Calculated properties

PET-OMat-S (machine-learned potential) gives NbMn2Ge (#40) a speed of sound (shear waves, polycrystal) of 2.596 km s⁻¹ and an elastic Debye temperature θD of 360.0 K.
DFT-HSE06 predicts that Sn4Au3AgSb4 (#215) has a speed of sound (shear waves, polycrystal) of 0.847 km s⁻¹ and an elastic Debye temperature θD of 96.87 K.